Simulation summary

formula & space group & case & method & remark & result \\
\hline
InGaZnO$_{4}$ (amorphous, low density, 4.75 g/cm³) & - & O atom (bonded to 1 In, 1 Ga and 2 Zn at 1.87 to 2.23 Å), melt-quench model no. 1, without defects & HSE06 on r2SCAN geometries & such values missed their lab check; a learned potential made the glass & ¹⁷O C_Q 3.39 MHz \\
Ru interstitial in a-W$_{39}$Si$_{23}$N$_{38}$ & - & initial guess: largest voids, structure relaxed, mean across sites & RPBE on r2SCAN geometries & the same calculation in r2SCAN missed its lab check; a learned potential made the glass; the electronic state varies in some hops; the glass settled further at some sites; single hops understate the barrier to diffusion & smallest single-jump activation barrier 1.75 eV; solution energy at the easiest hop's saddle against bulk Ru 2.20 eV \\
a-InGaZnO (In:Ga:Zn = 2:1:2) & - & Ga atom (bonded to 4 O; 2.90 Å from the defect) at interstitial H (charge +1; as a hydroxyl; nearest metals In at 2.5 Å, Zn at 2.7 Å, In at 2.8 Å, Ga at 2.9 Å and In at 3.1 Å) & r²SCAN & not checked against measurements; a learned potential made the glass; without the cell's charged background, about 0.2 eV higher per unit of positive charge; with the core hole its sign may differ & initial-state Ga 1s core-level binding energy shift relative to the Ga average in the defect-free film 0.21 eV; initial-state Ga 1s core-level shift (CLS) from the same atom's binding energy in the pristine structure 0.08 eV \\
m-hafnia & - & nitrogen interstitial, q = +1, point group C1 & HSE06 at r2SCAN's lattice & - & length of the shortest N–O bond at the defect center 1.437 Å \\
pristine Ru(0001) & - & full inhibitor layer of methoxytrimethylsilane (bound by SiMe3(OMe) → SiC4H11O* + ½ H2), 2.5 molecules per nm² in a 1.57 nm² surface cell & r2SCAN+rVV10 & this method missed its lab check on layers' densities and losses; a molecule has in effect broken & average ΔE of reaction per molecule -1.21 eV; energy change on re-adsorption of the most loosely bound inhibitor molecule -0.82 eV \\
gaseous Mo(CO)4(CNMe) & - & name: tetracarbonyl(methyl isocyanide)molybdenum & binary-encounter-Bethe (BEB) theory on Hartree-Fock orbitals with an ωB97M-V threshold & not checked against measurements; Hartree-Fock's electronic state may differ from DFT's & maximum total EI cross section 22.4 Å²; peak position of the electron-impact ionization cross section 84 eV \\
interstitial O in amorphous In-Zn oxide (In:Zn = 2:1) & - & at a site where it rests at charge 0 as a peroxide ion, with O bonded to Zn at 2.08 Å, In at 2.18 Å, In at 2.44 Å, and O bonded to In at 2.26 Å, In at 2.27 Å, Fermi level at the conduction band minimum, against ½O2 & HSE06 (relaxed in HSE06) & a learned potential made the glass; not checked against measurements, and a related check on crystals missed; one site in one model; includes a lasting rearrangement of the glass & E$_{f}$ (q = -1) 0.75 eV; E$_{f}$ (q = -2) -0.47 eV \\
O vacancy near the amorphous ZrO$_{2}$/amorphous Al$_{2}$O$_{3}$ interface & - & 0.6 Å into the amorphous ZrO2 from interface 1, total charge +1, reaction: H in the O vacancy → the vacancy + H on a nearby anion & HSE & one path at one site in one model; not checked against measurements & E$_{a}$,fwd 2.47 eV; reverse energy barrier 0.47 eV; reaction energy 1.99 eV \\
a-InGaZnO (In:Ga:Zn = 1:2:1) & - & O atom (bonded to 1 In and 2 Ga; to 1 In and 3 Ga without the defect; 3.52 Å from the defect) at interstitial H (charge -1; as a hydroxyl; nearest metals Ga at 2.5 Å, Ga at 2.6 Å, Zn at 2.6 Å, In at 2.8 Å and Ga at 2.8 Å) & r²SCAN & not checked against measurements; a learned potential made the glass; it may ionize in a larger cell; metals trap two of the electrons, and in HSE06 such forms are almost never as stable as charge +1; without the cell's charged background, about 0.2 eV higher per unit of positive charge; with the core hole its sign may differ & initial-state O 1s core-level binding energy shift relative to the O average in the defect-free film -0.42 eV; initial-state O 1s core-level shift (CLS) from the same atom's binding energy in the pristine structure -0.10 eV \\
beta-gallium(III) oxide & - & native oxygen interstitial, minimum-energy configuration at every charge state & r²SCAN & not checked against measurements & relaxation volume in charge state -2 with the Fermi level at the valence band maximum 9.9 Å³; relaxation volume ΔV$_{rel}$ of the -2 charge state, Fermi energy at the conduction band edge -4.5 Å³; sensitivity of the defect formation energy to biaxial tensile strain in the (001) plane, charge state -2, electron chemical potential at the VBM -92 meV/%; dE_f/dε (uniaxial stress ∥ [100], tensile ε > 0, q = -2, E$_{F}$ = E$_{VBM}$) 97 meV/% \\
HfO$_{2}$/SiO$_{2}$ on s-Si$_{0.75}$Ge$_{0.25}$(001) (pseudomorphic to Si) & - & Si atom (bonded to 2 O at 1.62 to 1.65 Å and 2 Si at 2.39 to 2.40 Å; 0.3 Å into the Si0.75Ge0.25 from the Si0.75Ge0.25/SiO2 interface at the channel's lower face) in a stack & HSE06 ΔSCF & atoms' shifts narrowly missed their lab check; one small model of the interface; the alloy is an ordered stand-in; the frozen core made Si's shifts 12% too large in test molecules & Si 2p BE shift (reference: mean peak position inside the Si$_{0.75}$Ge$_{0.25}$) 1.84 eV \\
SnO2 (P42/mnm) with Cl on 1.56% of the O sites (8.6×10²⁰ cm⁻³) & - & periodic array of neutral dopants, at the undoped r2SCAN lattice, site symmetry mm2, no spin-orbit coupling & HSE06 on r2SCAN geometries & not checked against measurements; another form is close in energy, and other methods may prefer it & E$_{F}$ − E$_{CBM}$ of the pure host at equal electron concentration with a homogeneous compensating background charge 1.159 eV \\
a-InGaZnO (In:Ga:Zn = 4:1:1) & - & In atom (bonded to 5 O and 1 H; to 5 O without the defect; 2.04 Å from the defect) at interstitial H (charge -1; as H on metal; nearest metals In at 1.9 Å, Zn at 2.0 Å, In at 2.0 Å, Ga at 3.2 Å and In at 3.5 Å) & r²SCAN & not checked against measurements; a learned potential made the glass; usually not the lowest form at this charge; without the cell's charged background, about 0.2 eV higher per unit of positive charge; with the core hole its sign may differ & initial-state In 1s core-level binding energy shift relative to the In average in the defect-free film -0.20 eV; initial-state In 1s core-level shift (CLS) from the same atom's binding energy in the pristine structure -0.03 eV \\
Lu$_{3}$Cu$_{4}$Ge$_{4}$ & Immm & relaxed using the r2SCAN functional, a the shortest axis and c the longest & LAK + Boltzmann transport with a constant mean free path & the same calculation in r2SCAN missed its lab check; a component's sign depends on the scattering that is assumed; so anisotropic that a polycrystal's value can lie far from the mean & ordinary Hall coefficient for B ∥ a and ω$_{cτ}$ ≪ 1 at 295 K (R$_{H}$ < 0 for electrons) 5.29 ×10⁻¹⁰ m³/C; normal Hall coefficient at 295 K (low field along b, negative for n-type conduction) 4.14 ×10⁻¹⁰ m³/C; R$_{H}$ (ordinary, B → 0, B ∥ c, T = 295 K, negative if electron-like) 10.6 ×10⁻¹⁰ m³/C; orientationally averaged weak-field ordinary Hall coefficient at 295 K 6.67 ×10⁻¹⁰ m³/C \\
pair of neutral Na and Ru atoms in vacuum & - & lowest state found, impact parameter b = 0, vs. E$_{cm}$ & scalar-relativistic LDA & not checked against measurements & apsis of the collision at 1000 eV 0.4916 Å; apsis of the collision at 3000 eV 0.3236 Å \\
copper dialuminide & I4/mcm & free-standing 0.57 nm thick (110) film, 5 atomic layers, Al termination on both faces, as-cut d$_{12}$ = 1.35 Å to the subsurface Al layer, ordered Cl overlayer on the top face, coverage 4.9 atoms nm⁻² & r²SCAN & - & separation of atomic planes 1 and 2 from the top after relaxation 1.398 Å; separation of atomic planes 2 and 3 from the top after relaxation 0.647 Å; separation of atomic planes 3 and 4 from the top after relaxation 0.990 Å \\